{"compound": "Cs2AgAuCl6", "space_group": "I4/mmm, tetragonal", "system": "+0.8% [001] uniaxial strain", "method": "PBEsol", "mean electron effective mass [m_e]": 0.28}